First-principles data

We ran SevenNet-0 (machine-learned potential) on Hf$_6$InPb (P$\bar{6}$m2) and found that its elastic Debye temperature is 98.24 K.
When Cu$_6$Ag$_4$ZnCd (Amm2) is calculated with MACE-MPA-0 (machine-learned potential), the elastic Debye temperature is 232.1 K.
We ran MACE-MPA-0 (machine-learned potential) on LaCeCuO$_4$ (Cmcm) and found that its elastic Debye temperature is 394.7 K.
When MgN6 (Fddd) is calculated with PET-OMAD-S (machine-learned potential) (remark: doubtful: it relaxed to a cell whose proportions differ from the given one's by over 8%), the elastic Debye temperature is 254.3 K.